Simulation summary

A (110) slab of molybdenum(IV) oxide (thickness: approx. 10 Å) was studied in HISS, where its E_vac − EF equals 5.6 eV.
The (101) surface plane of ZnPrSbO (space group #129) (3.7 Å slab) was studied in DFT (PBEsol), where its E_vac − EF equals 3.4 eV.